Simulation summary

[revTPSS] Nb4Ru8LiIn3 (Pm-3m) (remark: doubtful: it includes the strain energy of another functional's geometry): energy of mixing from NbRu2Li and NbRu2In in the Fm-3m structure = 15.64 meV/atom